DFT results

[transition-state theory on CCSD(T)//PBE0-D3(BJ)] the gas-phase reaction InI3 + H2S → InI2(SH) + HI (remark: not checked against measurements; the saddle lies below the separated products; the barrier from the reactants' complex may be much higher): log10 of the rate per molecule in s⁻¹ under 100 Pa of the co-reactant (200 °C) = -1.3, log10 of the rate per molecule in s⁻¹ under 100 Pa of the co-reactant (300 °C) = -0.6, log10 of the rate per molecule in s⁻¹ under 100 Pa of the co-reactant (400 °C) = -0.1
[r2SCAN+rVV10//rev-vdW-DF2] CHCHCH(a) → C2H2(a) + CH(a), CoAl(110), Al/Co termination (remark: not checked against measurements; the slab's lower magnetic state isn't used): reaction energy (each species adsorbed separately) = -1.02 eV
[DD-PBE0] N on O's site in amorphous In-Ga-Zn oxide (In:Ga:Zn = 3:1:2), Fermi level at the conduction band minimum, against ½N2 and ½O2 (remark: a learned potential made the glass; not checked against measurements, and a related check on crystals missed; a single hole may be bound too weakly): standard deviation over sites of the formation energy (charge 0) = 0.13 eV
[rev-vdW-DF2] Hf(N(CH3)2)2Cp adsorbed on Si-terminated HfSi(210) (axes b < c < a) (remark: this method missed its lab check): formation energy (against Hf(s), CH4(g), NH3(g) and H2(g)) = 4.94 eV
[DFT (r2SCAN)] B at the Σ13 (510)[001] symmetric tilt grain boundary in bcc Mo, one solute atom per 0.76 nm² (remark: this method missed its lab check): segregation energy from an interstitial site in bulk Mo (negative if bound) (most stable site) = -3.96 eV
[rev-vdW-DF2] CHCNCH* → CHNC* + CH* on Ru(10-11) (remark: not checked against measurements): reaction energy (each species adsorbed separately) = -0.91 eV
[PBEsol ΔSCF on r2SCAN+rVV10 geometries] bare β-Si3N4(0001), surface Si atom (bonded to 3 N, and to Cl of the adsorbate; 0.2 Å below the adsorbate-free surface's top heavy atom) beside the adsorbed product of the step HfCl4 → HfCl3* + Cl*, coverage 0.67 per nm² (remark: its lab check passed, but had no case like this; the surface is metastable, as it has a lower form; the product may have lower forms): core-level Si 2p3/2 binding energy (from the vacuum level of the adsorbate-free surface, calibrated to one measured line) = 106.45 eV, core-level Si 2p3/2 binding-energy shift (relative to the substrate's own line) = -0.28 eV
[rev-vdW-DF2 on r2SCAN+rVV10 geometries] hydrogenated amorphous silicon carbonitride (SiCN:H) with 39% H (modelled as Si36N22C28H54), reaction Si-N + H2 → Si-H + H-N of one molecule with one Si-N bond, lowest found in a search over such bonds (remark: barely checked against measurements; the glass is a bond-switching model; probably about 0.2 eV too low, to judge by coupled cluster on molecules; the attacked bond doesn't fully break): transition-state energy (relative to the free gas and the empty glass) = 1.54 eV
[r2SCAN+rVV10//PBE0-D3(BJ)] gas-phase reaction cyclo[C(CH3)CH2CH2CH2CH] → cyclo[C(CH3)CH2CH2CHCH] + H (remark: not checked against measurements): reaction enthalpy at 298 K = 321.7 kJ/mol
[DFT (r2SCAN)] amorphous InGaZnO4, O atom (bonded to 3 In; to 2 In and 1 Zn without the defect; 2.03 Å from the defect) at an O vacancy (charge +2; the missing O was bonded to 3 In; nearest metals In at 2.1 Å, In at 2.2 Å, In at 2.2 Å, Zn at 3.0 Å and In at 3.2 Å) (remark: such values missed their lab check; a learned potential made the glass): quadrupole coupling C_Q of ¹⁷O = 5.97 MHz, field-gradient asymmetry η = 0.26
[PBEsol on r2SCAN geometries] tungsten disilicide (WSi2) (I4/mmm), Pt diffusion via vacancies, at a W lattice site with a paired W vacancy, rich limits bounded by the pure elements or by spontaneously forming vacancies, no competing compounds included (remark: the same calculation in r2SCAN missed its lab check; may not be converged with the cell's size; an upper bound; diffusion in real samples may be far faster): activation energy of diffusion with equilibrium vacancies (W-rich) = 9.36 eV, activation energy of diffusion with equilibrium vacancies (Si-rich) = 8.02 eV
[r2SCAN+rVV10] AlMe3 adsorbed on α-quartz SiO2(10-10) with 7.6 vicinal silanols per nm², associative (non-dissociative) adsorption at 0.76 nm⁻² (remark: this method missed its lab check; counts from the monomer, though the vapour can be largely dimers): adsorption energy (negative if bound) = -1.15 eV
[harmonic transition-state theory on r2SCAN+rVV10//rev-vdW-DF2] MoF6* dissociation to MoF5* and F* on the Mo/N termination of β-Mo2N(001) (remark: the same calculation in rev-vdW-DF2 missed its lab check on barriers; may include the slab's own magnetism; the barrier may be too low, as DFT didn't follow the whole path): log10 of the forward rate constant in s⁻¹ (200 °C) = 8.5, log10 of the forward rate constant in s⁻¹ (300 °C) = 9.1, log10 of the forward rate constant in s⁻¹ (400 °C) = 9.6, log10 of the backward rate constant in s⁻¹ (300 °C, per site at unit coverages) = -10.2, log10 of the reaction probability per collision from the gas (300 °C) = 0.0
[RPBE//rev-vdW-DF2] surface reaction IrCl3* + Si* ⟶ IrCl2* + SiCl* on the Ir(111) slab (remark: this method puts whole depositions too far uphill; a bond is so stretched that an adsorbate may be little more than its pieces): reaction energy (each species adsorbed separately) = -1.17 eV
[DD-PBE0 on HSE06 geometries] silicon-I, Zr_{i}, charge 0, spin 1, about C3v symmetry, nucleus: Zr with 10 Si at 2.48 to 2.83 Å, part of the defect and with the most spin (remark: the ground state is unsure; not fully relaxed): net spin on the atom (in its Voronoi cell) = 0.490 electrons
[DFT (PBEsol)] Pca2₁ ZrO2 with 9.38% Ti on the cation sites, zero stress, one Zr29Ti3O64 special quasirandom structure (SQS): mean static permittivity (at fixed strain) = 31.1, static permittivity along the long axis a (at fixed strain) = 24.4, static permittivity along b (at fixed strain) = 33.8, static permittivity along the polar axis c (at fixed strain) = 35.1
[ωB97M-V//r2SCAN+rVV10] F2 adsorbed on fluorinated monoclinic ZrO2(-111), with 18.0 F per nm², coverage 0.75 per nm², reacted: split into 2 × F (on Zr), 1 F-F bond opened (remark: not checked against measurements; the surface is metastable, as it has a lower form; other products may be lower): reactive adsorption energy from the gas (negative if exothermic) = -2.39 eV
[r2SCAN+rVV10] chlorinated m-HfO2(-111), Cl areal density 9.2 × 10¹⁴ cm⁻², reaction Hf(SCH3)* + 3 Cl* → Hf vacancy + HfCl3(SCH3)(g) at a top Hf atom (originally bonded to 4 O and 3 Cl), periodic surface cell, 1.31 nm² in area (remark: not checked against measurements; includes the strain of a crowded layer; may include a rearrangement of the surface): desorption energy of the etch product = 2.07 eV
[rev-vdW-DF2] Ta(CO) adsorbed on Al-terminated Al3Ta(110): shortest bond from adsorbate Ta to surface Al = 2.59 Å, shortest bond from adsorbate Ta to surface Ta = 2.64 Å, shortest bond from adsorbate C to surface Al = 2.30 Å, shortest bond from adsorbate O to surface Al = 1.89 Å, Ta-C bond length within the adsorbate = 1.96 Å, C-O bond length within the adsorbate = 1.28 Å
[DFT (r2SCAN)] Ti2CN (I41/amd), Ru on N's site, an ordered alloy (remark: not checked against measurements): solution energy (against bulk Ru and N2) = 8.37 eV
[HSE06 (partly with r2SCAN force constants) + T-matrix and Boltzmann transport] magnesium oxide (MgO) (Fm-3m), K_{Mg}, defect charge -1, concentration 1e20 cm⁻³, carrier-phonon scattering not included (remark: the same calculation in r2SCAN missed its lab check on dopants that give free carriers; the defect's scattering is probably a little low): mean phonon-defect scattering rate from the force-constant change alone (2 THz) = 0.27 ns⁻¹, mean phonon-defect scattering rate from the force-constant change alone (3 THz) = 1.4 ns⁻¹, mean phonon-defect scattering rate from the force-constant change alone (4 THz) = 4.5 ns⁻¹, mean phonon-defect scattering rate from the force-constant change alone (6 THz) = 30 ns⁻¹, mean phonon-defect scattering rate from the force-constant change alone (8 THz) = 120 ns⁻¹, mean phonon-defect scattering rate from the force-constant change alone (12 THz) = 170 ns⁻¹
[hybrid DFT (HSE06)] 4H-silicon carbide (P63mc), N_{i}, 4H polytype, charge +2, spin 1/2, about Cs symmetry, nucleus: C with 4 Si at 1.83 to 1.90 Å, 2.71 Å from the atom with the most spin, mean of 2 alike: isotropic ¹³C hyperfine coupling a = 8.63 MHz, axial ¹³C hyperfine coupling b (A∥ = a + 2b) = 2.21 MHz, net spin on the atom (in its Voronoi cell) = 0.017 electrons, net s spin on the atom (in its PAW sphere) = 0.002 electrons, net p spin on the atom (in its PAW sphere) = 0.010 electrons
[hybrid DFT (HSE06)] interstitial H near the interface of Al2O3 on GaN(0001), 2.5 Å into the GaN from interface 1, the Ga face, (0001), of GaN against Al2O3, bonded to 1 N at charge +1, bonded to 2 Ga at charge -1 (remark: one site in one model; one charge is only metastable; its depth differs with its charge; this method missed its lab check; includes rebonding): vertical level above valence band of GaN (charge 0 to +1) = -0.29 eV, relaxation energy after the vertical transition (charge 0 to +1) = 4.62 eV, mass-weighted displacement ΔQ between the charge states (+1/0) = 9.8 amu^½ Å
[DFT (r2SCAN)] pristine W(110) after an uptake of 4.7 H atoms nm⁻², recoil ejection of H from the surface, H recoil perpendicular to and away from the surface, outermost site, 3 H–W surface bonds, cell area 0.85 nm², 0 K: mean length of its H-W bonds to the surface (before the kick) = 2.01 Å, Bader charge of the kicked H (before the kick) = -0.43 e, mean Bader charge of the W bonded to it (before the kick) = 0.18 e
[r2SCAN+rVV10//rev-vdW-DF2] elementary step cyclo-C5* → CCCCC* on the Rh(111) surface, ring-C5: a ring of bare carbon atoms (remark: the same calculation in rev-vdW-DF2 missed its lab check; the slab's lower magnetic state isn't used): activation barrier from the adsorbed reactant = 0.28 eV
[r2SCAN+rVV10] alpha-PbO2-type polymorph of TiO2 with 1 beryllium and 2 tantalum co-substituted for titanium in every 8 formula units, energetically preferred among sampled configurations, mechanically free (remark: this method missed its lab check; the rutile cell is partly reconstructed; the α-PbO2-type cell is partly reconstructed; these methods wrongly put other TiO2 phases below rutile; the α-PbO2-type cell's phonons weren't tested): energy relative to the rutile phase = 1.3 meV per formula unit
[RPBE] gallium arsenide (GaAs) (F-43m), ordered alloy with B substituting for 1 of 8 Ga atoms, electrically neutral F-43m cell of Ga7BAs8, tensile test along [111], fully relaxed apart from the imposed strain (remark: not checked against measurements; earlier instabilities weren't tested): ideal tensile strength (first peak of the true stress) = 7.25 GPa, engineering tensile strain at the peak stress = 8.1 %, change in the ideal tensile strength from the pure host's = -24.3 %
[scalar-relativistic Hartree-Fock] two-atom system of uncharged Cu and Ga in free space, ΔE = E_pair − ΣE_atom, lowest electronic state identified (remark: not checked against measurements): interaction energy (1.2 Å apart) = 37.31 eV, interaction energy (1.3 Å apart) = 23.47 eV, interaction energy (1.4 Å apart) = 14.97 eV, interaction energy (1.5 Å apart) = 9.629 eV, interaction energy (1.6 Å apart) = 6.202 eV, interaction energy (1.8 Å apart) = 2.521 eV
[ωB97M-V//ωB97X-D3(BJ)] bond cleavage in gaseous SF4Cl⁻ yielding SF3Cl⁻ and a neutral F atom (remark: not checked against measurements): dissociation energy at 0 K = 3.97 eV
[DFT (r2SCAN)] nickel monosilicide (NiSi) (Pnma), freestanding 0.51 nm (100) film, atomic layers: 8, termination: Si on Ni (both faces), unrelaxed first interlayer spacing: 0.87 Å, temperature: 300 K, current direction: [010] (remark: not checked against measurements): ballistic conductance per width (Fermi level shifted by -0.2 eV) = 7.06 G₀/nm, ballistic conductance per width (Fermi level shifted by -0.1 eV) = 6.90 G₀/nm, ballistic conductance per width (Fermi level shifted by +0.1 eV) = 5.63 G₀/nm, ballistic conductance per width (Fermi level shifted by +0.2 eV) = 6.62 G₀/nm
[LAK on r2SCAN geometries] Si-site-doped SiGe (F-43m) with 7.3×10²⁰ Sb atoms per cm³ (3.12% of that sublattice), ordered alloy supercell, periodic charge-neutral doping, pristine r2SCAN lattice constants, SOC not included (remark: the same calculation in HSE06 missed its lab check): optical effective mass (undoped host with as many electrons in rigid bands) = 0.376 m_e, unscreened plasma energy (undoped host with as many electrons in rigid bands) = 1.64 eV
[r2SCAN+rVV10] isolated Al atom on substrate-free 1H-MoTe2 single layer with a through-thickness Te divacancy, one Te atom missing from each face at the same lateral site, as adsorbed: Bader charge of Al = 0.84 e, Hirshfeld moment of Al = 0.57 μB, net spin moment = 1 μB, shortest Al-Mo distance = 2.64 Å